Simulation summary

| Compound | Space group | System | Method | Remark | Result |
|---|---|---|---|---|---|
| Ru(0001), with a full layer of H in fcc hollows | - | S atom (bonded to 2 O, and to 2 Ru of the surface) of intact adsorbed SO2, coverage 0.99 per nm² | r²SCAN ΔSCF on r²SCAN+rVV10 geometries | not checked against measurements; a bond of the surface opens | S 2p3/2 BE shift from S with 2 bonded O neighbors in SO₂ vapor (WF of the adsorbate-free surface added) -4.81 eV; S 2p3/2 binding-energy shift excluding final-state relaxation, with the pre-adsorption surface work function added (reference: S bonded to 2 O in gas-phase SO₂) -0.43 eV; final-state (FS) term of the S 2p3/2 CLS (ref. S bound to 2 O in SO₂ gas, adsorbate-free surface WF added) -4.38 eV |
| C2H4 adsorbed on bare β-Ga2O3(010) | - | coverage 0.73 per nm², intact | r²SCAN+rVV10 | the surface is metastable, as it has a lower form; a bond of the surface opens | shortest C_ads–Ga_surf bond distance 1.98 Å; shortest C_ads–O_surf bond distance 1.47 Å; largest-magnitude change in C-C bond length on adsorption (signed) 0.200 Å; largest change in carbon-hydrogen bond length on adsorption 0.015 Å |
| the first transition state in the aqueous cleavage of the Si-O bond of Si(OH)3-OSiH3 (a cluster model of SiO2) by H3PO4 | - | 1 further explicit water, etchant at 1 mol/L, associative path; at this point: Si-O forms | B3LYP-D4/C-PCM | - | r(Si–O_leaving) 1.677 Å; magnitude of the unstable-mode frequency 102 1/cm; incipient Si–O bond length 2.156 Å; angle θ between the incipient bond and the bond to the leaving group (LG) 179 degrees |
| amorphous indium-gallium oxide (1:5 In:Ga) | - | O atom (bonded to 3 Ga; 2.67 Å from the defect) at an O vacancy holding two H (charge 0; as two H on metals; the missing O was bonded to 3 Ga; nearest metals Ga at 1.9 Å, Ga at 2.0 Å, Ga at 2.1 Å, Ga at 3.7 Å and Ga at 3.9 Å) | r²SCAN | such values missed their lab check; a learned potential made the glass | ¹⁷O quadrupole coupling constant (C_Q) 5.56 MHz; EFG tensor asymmetry 0.13 |
| zircon (ZrSiO₄) | - | P_{Si} center, charge 0, spin 1/2, about Cs symmetry, nucleus: O with 1 P at 1.55 Å and 2 Zr at 2.24 to 2.35 Å, 4.35 Å from the atom with the most spin, mean of 2 alike | HSE06 | this charge is never the stable one | a_iso(¹⁷O) -2.87 MHz; ¹⁷O dipolar hyperfine coupling T (A∥ = a_iso + 2T) -0.18 MHz; ¹⁷O quadrupole coupling constant -5.54 MHz; asymmetry parameter of the electric-field-gradient (EFG) tensor 0.36; Voronoi atomic spin population ρ 0.001 electrons |
| α-cristobalite SiO₂(101) surface with 4.9 single silanol groups per nm² | - | Al atom (in C2H6AlO; bonded to O and C, and to 2 O of the surface) of the adsorbed product of the step O-AlMe2* + N2O → O-AlMe(OMe)* + N2 (earlier: AlMe3 monomer binds at O-H and loses Me as CH4), coverage 0.61 per nm² | r²SCAN+rVV10 | the product may have lower forms | bond distance R(Al–O) 1.74 Å; bond distance R(Al–C) 1.94 Å; shortest Al(adsorbate)–O(surface) bond length 1.73 Å; longest Al–O(surf) bond length 1.98 Å; Δz above the uppermost heavy atom of the adsorbate-free surface 0.9 Å |
| reaction Ir(cod)(Cp)* → Ir(cod)* + (Cp)* on Ir(211) precovered with 5.5 H per nm² | - | 1.82 nm² cell, cod: 1,5-cyclooctadiene | rev-vdW-DF2 | this method missed its lab check on clean surfaces' barriers; a lower path may have been missed | ETS − E(gas-phase reactant) -2.79 eV |
| fluorine-on-oxygen substitutional defect in InGaZnO₄ (amorphous, low density, 5.24 g/cm³) | - | mean over sites | HISS | a learned potential made the glass; not checked against measurements; a lower hop is often missed; one hop doesn't show how mobile it is | lowest energy barrier for one F jump between sites at charge state +1 1.41 eV |
| Ge adatom on free-standing monolayer 2H-MoTe₂ | - | - | dielectric-dependent range-separated hybrid r²SCAN | the defect holds the carrier little better than the perfect sheet does; a charge is only barely stable; such values missed their lab check | (0/-) charge transition level above the VBM 1.82 eV; (0/-) charge transition level below the CBM 0.08 eV; Fermi-level position of the 0/-1 charge-state transition, with the vacuum level as zero -3.58 eV |
| p(2×2) asymmetric-dimer phase of clean Si₀.₅Ge₀.₅(100) | - | surface Ge atom (bonded to 3 Si, and to Si of the adsorbate; 0.5 Å below the adsorbate-free surface's top heavy atom) beside reacted SiCl4 (split into Cl3Si (on Ge) and Cl (on Si)), coverage 0.82 per nm² | r²SCAN+rVV10 | one random arrangement of the alloy; other products may be lower | minimum bond distance r_min(Ge–Si) 2.40 Å; max. Ge-Si bond distance 2.45 Å; surface–adsorbate Ge–Si bond length 2.35 Å |
| amorphous In-Ga-Zn oxide (In:Ga:Zn = 2:3:1) | - | In atom (bonded to 6 O at 2.13 to 2.37 Å), defect-free, quenched sample 8 | HSE06 on r²SCAN geometries | such values missed their lab check, which had only other elements; a learned potential made the glass | quadrupole coupling constant C_Q of ¹¹⁵In 176 MHz |
| amorphous In-Ga oxide (In:Ga = 3:1) | - | O atom (neighbours Ga at 1.86 Å (which has 5 O), In at 2.15 Å (6 O), In at 2.15 Å (6 O), In at 2.27 Å (6 O)), defect-free, quenched sample 6, 1 eV broadening, energy scale calibrated to ZnO's measured peak | r²SCAN with a full core hole | not checked against measurements; a learned potential made the glass | oxygen K-edge photoabsorption cross section at peak 1 of 2 1.19 Mb; σ_peak (O K-edge, 2nd of 2 peaks) 0.82 Mb |
| W | Im-3m | ordered alloy with Os on 1 of 16 W sites, neutral W15Os cell of symmetry Pm-3m, in tension along [100], other stresses relaxed | RPBE | - | tensile stress (true) at 13.8% extension 23.6 GPa; tensile stress (true) at 15% extension 22.6 GPa |
| wurtzite AlN | P6₃mc, no. 186 | Mo_{Al} center, charge 0, spin 1/2, about Cs symmetry, nucleus: Al with 4 N at 1.87 to 1.91 Å, 2.84 Å from the atom with the most spin, mean of 2 alike | DD-PBE0 on HSE06 geometries | the ground state is unsure; the isotropic part lacks core polarization | isotropic hyperfine parameter a for ²⁷Al 18.4 MHz; ²⁷Al dipolar hyperfine coupling b (A∥ = a_iso + 2b) 0.82 MHz |
| an extra Pt atom in amorphous TiSi | - | relaxed from the largest voids, mean over sites | RPBE on r²SCAN geometries | the same calculation in r2SCAN missed its lab check; a learned potential made the glass; single hops understate the barrier to diffusion | lowest single-hop migration barrier 1.31 eV; E_sol at the saddle point of the easiest hop, referenced to bulk Pt 0.09 eV |
| amorphous indium-zinc oxide (1:2 In:Zn) | - | O atom (bonded to 4 Zn; 3.99 Å from the defect) at an O vacancy holding one H (charge +1; as H on metal; the missing O was bonded to 3 Zn; nearest metals Zn at 1.7 Å, Zn at 1.8 Å, Zn at 2.7 Å, Zn at 2.9 Å and Zn at 3.2 Å) | HSE06 on r²SCAN geometries | such values missed their lab check; a learned potential made the glass | ¹⁷O quadrupole coupling constant (C_Q) 1.87 MHz |